| compound | symmetry | system | measured | theory | remark | result |
|---|---|---|---|---|---|---|
| RbKNb₂O₆ | P4mm | SL with (m, n) = (1, 1) | - | MACE-MPA-0 (machine-learned potential) | - | polycrystalline shear modulus in the Voigt-Reuss-Hill approximation 21.86 GPa; Young's modulus E in the Hill approximation 55.84 GPa; C11 167.3 GPa; C12 40.54 GPa; C13 33.76 GPa; C33 22.11 GPa |
| MgCdZn₂O₄ | P3m1 | SL with (m, n) = (2, 2) | - | PBEsol | - | mass density 5.345 g/cm³; ⟨dNN⟩ 1.991 Å; a-axis lattice constant 3.316 Å; unit cell dimension c 21.63 Å; average distance between Cd and its 4 nearest neighbours 2.163 Å; average distance between Mg and its 4 nearest neighbours 1.988 Å |
| platinum ditelluride (PtTe₂) | - | ultrathin sheet, 180°-twisted bilayer, Te-on-Te stacking | - | LDA | - | calculated direct band gap 0.532 eV |
| SrCaScReO6 | R-3m | 2 + 2 superlattice | - | r2SCAN | doubtful: it includes the strain energy of another functional's geometry | formation energy per atom -2.8 eV/atom |
| 6R-tantalum disulphide | R3m | - | - | rev-vdW-DF2 | - | electronic density of states near the Fermi level (within about 0.4 eV) 0.512 states/eV per atom |
| WMoCSi | P3m1 | - | - | PET-OMat-S (machine-learned potential) | - | C44 200.2 GPa; VRH Poisson's ratio 0.271; aggregate compressional wave velocity VP 6.500 km/s; transverse sound velocity vt of the polycrystalline aggregate 3.641 km/s; θD^el 518.2 K |
| trimagnesium diphosphide (Mg₃P₂) | Pn3̄m | - | Mg3P2 (Ia-3): formation enthalpy -464.6 kJ/mol (298 K, relative to white phosphorus) | PBEsol | - | formation energy per atom -0.5 eV/atom |
| Mo₂As₂O | R3̄m | - | - | PBEsol | - | electronic density of states near the Fermi level (within about 0.4 eV) 0.706 states/eV per atom |
| Li₂TaSbS₆ | R3 | SL with (m, n) = (1, 1) | - | PET-OMat-S (machine-learned potential) | - | highest Γ-point phonon frequency of the simulation cell 379.5 cm-1 |
| ScYInGaN₄ | R3m | SL with (m, n) = (1, 1) | - | PBEsol | - | direction-averaged hole mass mh (harmonic mean) 0.601 m_e |
| FeCuNi₂ | P2/m | - | - | SevenNet-0 (machine-learned potential) | - | θD^el 390.5 K |
| AlCNi₃ | Pm3̄m | - | - | PBEsol | - | cell volume per atom 10 Å3/atom |
| cadmium dichloride (CdCl₂) | - | ultrathin sheet, bilayer, parallel stacking, Cl over Cd | - | r2SCAN | - | electron affinity χ 3.9 eV |
| AlGaN₂ | Pmc2₁ | SL with (m, n) = (1, 1) | - | PET-OMAD-S (machine-learned potential) | - | cell volume per atom 11 Å3/atom |
| tungsten(IV) sulfide (WS₂) | - | ultrathin sheet | - | r2SCAN | doubtful: it includes the strain energy of another functional's geometry | formation energy per atom -0.9 eV/atom |
| VS2 | - | sheet, two layers, turned 180°, S over S | - | LDA | - | electronic density of states near the Fermi level (within about 0.2 eV) 0.963 states/eV per atom; largest atomic spin magnetic moment 0.000 μB |